{"compound": "alpha-germanium", "system": "Mn_i, at the measured lattice, charge +1, spin 2, about C3v symmetry, nucleus: Ge with 4 Ge at 2.43 to 2.51 Å and 1 Mn at 2.59 Å, 2.59 Å from the atom with the most spin, mean of 3 alike", "method": "PBEsol on HSE06 geometries", "remark": "the isotropic part lacks core polarization", "isotropic ⁷³Ge hyperfine coupling a [MHz]": 1.31, "axial ⁷³Ge hyperfine coupling b (A∥ = a + 2b) [MHz]": 0.52}
{"compound": "tetragonal germanium dioxide", "system": "Tc_Ge, charge -1, spin 1, about D2h symmetry, nucleus: Ge with 6 O at 1.83 to 1.93 Å, 2.9 Å from the atom with the most spin, mean of 2 alike", "method": "DD-PBE0 on HSE06 geometries", "remark": "the isotropic part lacks core polarization", "isotropic ⁷³Ge hyperfine coupling a [MHz]": 4.76, "axial ⁷³Ge hyperfine coupling b (A∥ = a + 2b) [MHz]": 0.09}